Simulation summary

Formula  Space group  System  Method  Stiffness of the softest long-wavelength acoustic wave (at 12.2% shear strain) [GPa]
Ag  Fm-3m  under (111)[11-2] shear, all other stress components relaxed  r2SCAN  3.3